clean tungsten (110) surface, reaction Hhfac → hfac* + H* (by O-H scission; Hhfac = hexafluoroacetylacetone (enol)), 1.13 nm² supercell, gas pressure 10 Pa by transition-state theory on rev-vdW-DF2//r2SCAN+rVV10 (remark: this method missed its lab check on sticking probabilities) => log10 of the site-normalized net reaction rate in s⁻¹ at 150 °C, with competing channels neglected 4.1, log10 of the site-normalized net reaction rate in s⁻¹ at 250 °C, with competing channels neglected 4.2, log10 of the site-normalized net reaction rate in s⁻¹ at 350 °C, with competing channels neglected 4.2, log10 of the site-normalized net reaction rate in s⁻¹ at 450 °C, with competing channels neglected 4.1